Calculated properties

We ran r2SCAN on the (11-20) surface of YPtP (P-6m2) (8.2 Å film) and found that its workfunction is 3.90 eV.
We ran SCAN+rVV10 on the (10-10) surface of MnSe (P63mc) (7.2 Å film) (remark: not the ground state) and found that its net magnetization is 2.50 μB/atom.
In the lab, Ti (P63/mmc) shows a mean surface energy of 1.7 J/m². When the (10-11) surface plane of α-Ti (15.4 Å film) is calculated with r2SCAN, the surface energy γ is 2.13 J/m².
We ran r2SCAN on Co2Pd3Si10 (Immm) and found that its average DOS within approximately ±0.4 eV of the Fermi level is 0.184 states/eV per atom.
We ran PBEsol on ZnHg2O3 (Cmc21) and found that its formation enthalpy is -0.64 eV atom⁻¹.
When a v_Te^{0} center (3-fold site) in NiBa2Te4O10Cl2 (P-1) (38-atom cell) is calculated with PBEsol+DMFT, the maximum dynamically screened moment of a d shell in the paramagnetic state is 1.045 μ_B and the largest equal-time local magnetic moment of any d shell is 1.381 μ_B.
When Tl2GeF6 (Fm-3m) is calculated with WC (remark: doubtful: it includes the strain energy of another functional's geometry), the formation enthalpy is -2.22 eV atom⁻¹.
We ran PBEsol+DMFT on a Mg_Ni center in Ni3Sn-type InNi3 (1 in 18) and found that its maximum dynamically screened moment of a d shell in the paramagnetic state is 0.175 μ_B and its largest equal-time local magnetic moment of any d shell is 1.008 μ_B.
When a v_Sn^{0} center (next to 6 Ca and 3 Sr) in SnCaSr (P31m) (27-atom cell) is calculated with PBEsol, the calculated ε(lowest unoccupied) − ε(highest occupied) is 0.000 eV.
When PtCs2Cl2Br2 (Pmm2) is calculated with PBEsol, the static dielectric constant ε0 is 5.3.
When a Ru_Bi center (site 2 of 2) in Bi2SrO4 (C2/m) (1 in 8) is calculated with MVS, the total magnetic moment per cell is 0.997 μ_B and the largest on-site spin moment is 0.820 μ_B.
We ran HSE06 on vanadium at the titanium position in TiZr2GeO8 (C222) (1 in 4) (remark: doubtful: it includes the strain energy of another functional's geometry) and found that its ΔE_sub is 2.05 eV.
When Zn substituting for In in MnRh2In (Fm-3m) (1 in 8) is calculated with PBEsol+DMFT (remark: not the ground state), the maximum dynamically screened moment of a d shell in the paramagnetic state is 4.023 μ_B and the largest equal-time local magnetic moment of any d shell is 4.120 μ_B.
We ran PBEsol on the (11-20) surface of KLuO2 (P63/mmc) (5.0 Å film) and found that its ionization energy is 2.96 eV.
When the (001) surface plane of CdPb2S3 (Cmcm) (5.8 Å film) is calculated with MS1 (remark: doubtful: it includes the strain energy of another functional's geometry), the surface energy γ is 0.11 J/m².
When a neutral Se-on-S antisite in Pb3CdSSe3 (P1) (32-atom cell, from the pure elements) is calculated with PET-OMAD-S (machine-learned potential), the formation enthalpy is 0.04 eV.